At the LAK on r2SCAN geometries level, an O atom (bonded to 3 Ga; 3.43 Å from the defect) at interstitial H (charge -1; as a hydroxyl; nearest metals Ga at 2.5 Å, Ga at 2.5 Å, Zn at 2.6 Å, Zn at 2.7 Å and Ga at 3.1 Å) in gallium zinc oxide (amorphous, 2 Ga per 1 Zn) (remark: such values missed their lab check; a learned potential made the glass; metals trap two of the electrons, and in HSE06 such forms are almost never as stable as charge +1; includes a lasting rearrangement of the glass) shows a C_Q(¹⁷O) of 4.80 MHz.

According to HISS, N on O's site in amorphous InGaZnO4 (cooled at 3 K/ps) (at an O site originally bonded to Zn at 1.99 Å, In at 2.03 Å, In at 2.05 Å) (remark: a learned potential made the glass; not checked against measurements, and a related check on crystals missed; a single hole may be bound too weakly; one site in one model) has a U_eff of 0.75 eV.

According to r2SCAN+rVV10, a shorted capacitor of wurtzite Al0.75Y0.25N (0001) between Ta-ended TaN(111) electrodes (8 cation planes thick, ordered alloy with zigzag chains of the rarer cation, rock-salt TaN strained to fit the film, abrupt single-domain model, at the interface that the polarization points away from) (remark: not checked against measurements; the electrode is strained by up to 7.8%; an electrode reconstructed) has an areal density of contacts between nitrogen in the film and tantalum in the electrode of 10.7 per nm², a minimum distance between N in the film and Ta in the electrode of 2.00 angstrom, a mean interfacial bond length between film N and electrode Ta of 2.09 angstrom, an areal density of contacts between aluminum in the film and tantalum in the electrode of 24.2 per nm², a minimum distance between Al in the film and Ta in the electrode of 3.10 angstrom and a mean interfacial bond length between film Al and electrode Ta of 3.25 angstrom.

According to rev-vdW-DF2, the reaction 15/4 Mo3Si(s) + Si3H8(g) → 9/4 Mo5Si3(s) + 4 H2(g) (remark: not checked against measurements) has an electronic energy change of the reaction, ΔE of -2.97 eV, a ΔG_rxn (200 °C, each gas at 1 bar) of -4.46 eV, a ΔG_rxn (300 °C, each gas at 1 bar) of -4.73 eV and a ΔG_rxn (400 °C, each gas at 1 bar) of -5.01 eV.

At the ωB97M-V/SMD//B3LYP-D4 level, the first intermediate in the aqueous cleavage of the Si-Si bond of SiF-Si across the dimer of a nine-atom cage cut from Si(100) and capped with H (a cluster model of silicon) by HF2⁻ (3 further explicit waters, etchant at 1 mol/L, associative path; at this point: adduct) shows a Wiberg bond index (WBI) for the Si-Si bond to the departing group of 0.90, an IAO-derived charge of the silicon center of 0.80 e and an IAO partial charge of the leaving silicon atom of -0.02 e.

At the r2SCAN+rVV10 with PBEsol's Born charges and ε∞ level, a periodic (110) heterostructure of rutile-structured TiO2 and ZrO2 (1 and 1 cation planes in turn, stress-free, space group Pc, the ideal rutile cell's axes a ≤ b, single domain at 0 K and fixed strain) (remark: this method missed its lab check; the cell is polar, so this may be a frozen ferroelectric's response; undoped rutile TiO2 comes out much too soft) shows a lowest principal static dielectric constant of 32.1, a middle eigenvalue of ε_static of 52.1 and a static dielectric constant ε_s (largest principal component) of 98.4.

According to RPBE, the Σ11 (332)[1-10] symmetric tilt grain boundary in L12 Al3Sc (remark: not checked against measurements; a lower structure may exist; may depend on the cell's size) has a work of separation (W_sep) of 1.68 J m-2.

According to B2GP-PLYP-D3(BJ)//ωB97X-D3(BJ), the gas-phase reaction e + RhI(CO)3 → CO⁺ + RhI(CO)2 + 2e (remark: not checked against measurements) has a thermodynamic threshold (T = 0 K) of 15.55 eV.

According to rev-vdW-DF2, the CCHCHC(CH)CHC/Ru(0001) adsorption system has a d_min(C–Ru), adsorbate C to surface Ru of 1.99 angstrom and a maximum C–C bond distance in the adsorbate of 1.50 angstrom.

According to r2SCAN+rVV10, one Kr atom in amorphous AlN (at one cell's lowest site, centred 1.98 Å from the nearest atom of the undisturbed glass, closest contact Kr to N 2.63 Å, at rest) (remark: a learned potential made the glass; bonds of the glass change) has a Bader atomic charge Q(Kr) of -0.14 e, a maximum displacement d_max of any glass atom of 0.76 angstrom and a host strain energy of 0.56 eV.

At the LAK on r2SCAN geometries level, an In atom (neighbours O at 2.13, 2.16, 2.23, 2.23 and 2.51 Å; H at 1.85 Å; nearest metal In at 3.27 Å; 1.85 Å from the defect) at an O vacancy holding one H (charge -1; as H on metal; the missing O was bonded to 3 In; nearest metals In at 2.1 Å, In at 2.1 Å, In at 3.1 Å, In at 3.6 Å and Ga at 3.7 Å) in amorphous In-Ga-Zn oxide (In:Ga:Zn = 10:1:1) (remark: such values missed their lab check, which had only other elements; a learned potential made the glass; it may ionize in a larger cell; metals trap two of the electrons, and in HSE06 such forms are almost never as stable as charge +1; includes a lasting rearrangement of the glass) shows a ¹¹⁵In nuclear quadrupole coupling constant (C_Q) of -274 MHz and an asymmetry parameter of the nuclear quadrupole interaction of 0.78.

According to PBE0-D3(BJ)/SMD//B3LYP-D4, acidic Ga–As hydrolysis (cluster: GaCl2(H2O)-AsH2, model for: GaAs, etchant: aq. H3O⁺) (hydrolysis reaction, 3 additional explicit waters, etchant concentration 1 mol/L) (remark: this method missed its lab check; in ωB97M-V/SMD it lies below a neighboring minimum, so is no barrier from that side; includes the metal's uptake of water; the metal may hold too few waters) has a G_rel(TS2) at 25 °C (Ga–As bond rupture, isolated reactants = 0) of 33.8 kJ mol⁻¹.

At the PBE0-D3(BJ)//ωB97X-D3(BJ) level, the gas-phase electron–HSO2 collision process yielding the S(O)H⁺ fragment ion, a neutral O atom and 2 free electrons (remark: not checked against measurements) shows a thermodynamic threshold (T = 0 K) of 14.03 eV.

At the r2SCAN + T-matrix and Boltzmann transport level, the point defect P_Ga in zinc-blende GaAs (charge +2, defect conc. 1E20 cm-3, w/o free-carrier scattering) (remark: this method missed its lab check on dopants that give free carriers; the defect's scattering is probably a little low) shows a lattice thermal conductivity at 300 K with defect scattering from force-constant changes only of 34.1 W/(m·K).

At the transition-state theory on HSE06-D3(BJ)//r2SCAN+rVV10 level, the reaction O-H* + Hf(OtBu)4 → O-Hf(OtBu)3* + tBuOH (Hf(OtBu)4 = tetrakis(tert-butoxo)hafnium) at a full inhibitor layer of acetic acid (bound by AcOH + OH* → C2H3O2* + H2O; 6.7 per nm²), less one molecule per cell, on amorphous HfO2 surface with an OH density of 6.7 nm⁻² (supercell area 1.19 nm², p_gas = 10 Pa) (remark: not checked against measurements; a higher saddle may lie on the way; a surface atom is drawn up, over an unknown barrier; an unconfirmed saddle; crowded by its periodic images; one patch of a glass that a learned potential made; with estimated vibrations) shows an Arrhenius parameter E_a for the rate constant from the adsorbed state at 250 °C of 1.48 eV and a log10[k(250 °C)/s⁻¹] for the adsorbed precursor state reacting of -1.1.

At the PBEsol on r2SCAN geometries level, the point defect Zn_Ta in TaSi2 [P6_222] (remark: not checked against measurements) shows a dissolution energy of Zn with elemental bulk Zn and Ta as reference states of 3.59 eV.

According to CCSD(T)//ωB97X-D3(BJ), the gas-phase dissociative electron attachment e⁻ + SiMe2(OiPr) → SiMe2 + OiPr⁻ (remark: not checked against measurements) has a thermodynamic threshold (T = 0 K) of 2.04 eV.

According to CCSD(T)//ωB97X-D3(BJ), gaseous InH2(NMe3) (name: dihydrido(trimethylamine)indium) (remark: not checked against measurements) has an IE_v of 6.34 eV, an adiabatic ionization potential of 5.42 eV, a VEA of 0.33 eV, an adiabatic EA of 0.88 eV and a VDE (anion) of 1.32 eV.

According to HSE06 ΔSCF on HSE06+D3(BJ) geometries, an Al atom (bonded to 6 O at 1.84 to 2.04 Å; 6.1 Å into the amorphous Al2O3 from the interface) in a stack of a-Al2O3-coated WSe2 monolayer (remark: atoms' shifts narrowly missed their lab check; one small model of the interface; the frozen core made Al's shifts 12% off in test molecules) has an Al 2p XPS peak shift towards higher binding energy from the average position inside the amorphous Al2O3 of -0.30 eV.

At the HSE06 (relaxed in HSE06) level, nitrogen substituting for oxygen in amorphous indium gallium zinc oxide (In:Ga:Zn = 1:4:1) (O site, d(O–Ga) = 1.87, 2.10 Å and d(O–In) = 2.18 Å in the pristine structure, E_F = E_CBM, chemical potentials from ½N2 and ½O2) (remark: a learned potential made the glass; not checked against measurements, and a related check on crystals missed; one site in one model) shows an E_f (q = +1) of 5.85 eV, an E_f (q = 0) of 4.29 eV and an E_f (q = -1) of 3.90 eV.

According to PBE0-D3(BJ)//ωB97X-D3(BJ), the gas-phase reaction e + BrNO → NBr + O⁺ + 2e (remark: not checked against measurements) has a thermodynamic threshold (T = 0 K) of 19.22 eV.

At the DD-PBE0 level, a peroxide O-O dimer (self-trapped holes, defect charge +2) in amorphous In-Ga-O (3:1 In:Ga) (within a few Å of an O site at E_V, initially d(O–Ga) = 1.90 Å and d(O–In) = 2.13, 2.18 Å, E_F = E_C, vs. pristine film) (remark: a learned potential made the glass; not checked against measurements, and a related check on crystals missed; one site in one model; includes a lasting rearrangement of the glass) shows an E_f (q = +2) of 2.88 eV.

At the optB88-vdW//rev-vdW-DF2 level, the (110) CoSi2 surface [Fm-3m] (remark: not checked against measurements) shows a WF of 5.12 eV. As measured, CoSi2 (Fm-3m) has a work function of 4.4 eV (approximate mid-value of reported values).

At the rev-vdW-DF2 level, the elementary step SiClI2* + * → SiClI* + I* on C54-TiSi2(111) with Si termination shows a d(Si–I) at the transition state for the bond being cleaved of 3.21 angstrom, a magnitude of the imaginary frequency at the transition state in the rigid-slab approximation of 33 cm-1, a net atomic Bader charges summed over the adsorbate in the transition state of -0.57 e and a change in forward activation energy on including zero-point energy of -0.01 eV.

At the r2SCAN-D4//PBE0-D3(BJ) level, the gas-phase reaction Zr(NHiPr)(NMe2)3 → Zr(NMe2)3 + NHiPr (remark: not checked against measurements) shows a BDE at 298 K of 370.1 kJ mol⁻¹.

According to r2SCAN+rVV10, oxygen-deficient ferroelectric o-phase ZrO2 (Pca2_1), uncompensated, O-site vacancy fraction 1.56% (+2% biaxially strained single-domain (111) film, Zr32O63 cell, axes 1 and 3 along the long axis and the fluorite-referenced polarization, respectively) (remark: not checked against measurements) has an effective piezoelectric coefficient d33,f of a clamped film along the film normal of -0.95 pm/V.

According to r2SCAN-D4/SMD//B3LYP-D4, Si-O bond breaking by H3PO4 in the water-solvated Si(CH3)(OH)2-OSi(OH)3 cluster model of a low-permittivity organosilicate (explicit solvation by 3 further H2O, 1 mol dm⁻³ etchant, direct mechanism involving no adduct, as an alternative to the lowest route found) (remark: this method missed its lab check) has an activation free energy at 25 °C (largest rise from the reactants or any earlier minimum) of 78.0 kJ mol⁻¹.

According to ωB97M-V//PBE0-D3(BJ), the gas-phase reaction AlCl2 → AlCl + Cl (remark: not checked against measurements) has a BDE at 298 K of 278.8 kJ mol⁻¹, a reaction Gibbs energy, Δ_rG, at T = 298 K and p = 1 bar of 248 kJ mol⁻¹, a reaction Gibbs energy, Δ_rG, at T = 500 K and p = 1 bar of 227 kJ mol⁻¹ and a reaction Gibbs energy, Δ_rG, at T = 700 K and p = 1 bar of 205 kJ mol⁻¹.

According to CCSD(T)//ωB97X-D3(BJ), the gas-phase dissociative electron attachment e⁻ + GeCl2(NCMe) → GeCl(NCMe) + Cl⁻ (NCMe: acetonitrile) (remark: not checked against measurements) has a thermodynamic threshold (T = 0 K) of 0.49 eV.

According to r2SCAN meta-GGA, an O atom (bonded to 2 Ga and 2 Zn; to 2 Ga and 1 Zn without the defect; 2.89 Å from the defect) at an O vacancy (charge +2; the missing O was bonded to 2 In and 2 Zn; nearest metals Zn at 1.7 Å, In at 2.6 Å, Ga at 3.0 Å, Zn at 3.1 Å and Zn at 3.2 Å) in amorphous In-Ga-Zn-O (In:Ga:Zn = 1:1:2) (remark: not checked against measurements; a learned potential made the glass; includes a lasting rearrangement of the glass; without the cell's charged background, about 0.2 eV higher per unit of positive charge; with the core hole its sign may differ) has an initial-state oxygen 1s core-electron binding energy minus its mean value in the film without defects of 0.64 eV and a ΔE_B(O 1s, initial state) with respect to the same site in the defect-free cell of 0.66 eV.

According to HSE06 on r2SCAN geometries, an O atom (bonded to 2 Ga and 1 Zn; 3.18 Å from the defect) at an O vacancy holding two H (charge 0; as two H on metals; the missing O was bonded to 1 In and 3 Zn; nearest metals Zn at 1.9 Å, Zn at 2.1 Å, Zn at 2.3 Å, In at 2.6 Å and Zn at 3.1 Å) in amorphous In-Ga-Zn-O (In:Ga:Zn = 1:1:4) (remark: such values missed their lab check; a learned potential made the glass) has a C_Q(¹⁷O) of 6.02 MHz.

According to HSE06 hybrid DFT, the point defect Sn_Ti in anatase TiO2 [I4_1/amd] (Δμ_i = 0 for all elements, relative to the elemental phases) (remark: a hybrid suits this metal reservoir poorly; not checked against measurements) has a formation energy with the Fermi level at midgap of 5.06 eV, a favoured charge state with the Fermi energy at the middle of the band gap of 0.00 e, a defect formation energy of the +2 charge state for E_F at the valence band edge of 3.56 eV and a defect formation energy of the 0 charge state for E_F at the valence band edge of 5.06 eV.